[r²SCAN+rVV10] a-SiO2 terminated by OH at an areal density of 4.1 nm⁻², band of the antisymmetric deformation of CH3 bonded to C (2 modes per cell) at the reacting site after the step O-H* + Si(nPr)(OMe)3 → O-Si(nPr)(OMe)2* + MeOH, slab model with a cell area of 1.5 nm² (remark: one small patch, and a learned potential made the glass; the product may have lower forms): participation of the named motion in the band = 78 %
[RPBE//r²SCAN+rVV10] clean monoclinic ZrO2(-111) surface, ligand transfer O* + SOCl2 → O-SOCl* + Cl*, which hands Cl to a top Zr atom (originally bonded to 6 O), in-plane supercell area: 1.33 nm2 (remark: not checked against measurements): reactant adsorption energy before reaction (negative means binding) = 0.18 eV